Simulation summary

1. tetragonal magnesium boronitride (110) (P4/mmm), 10.9 Å film: PET-MAD-S 1.6 (machine-learned potential) surface energy 0.9 J/m²